Simulation summary

[rigid-ion Morse (force field)] MgZn5O6 (P3m1), uniaxial strain ∥ [1-100]: +2%: atomic volume = 11.7 Å³ per atom
[GFN1-xTB (tight binding)] W2ZrS6 (P3m1), (0001) in-plane biaxial strain of -0.5%: atomic volume = 18.1 Å³ per atom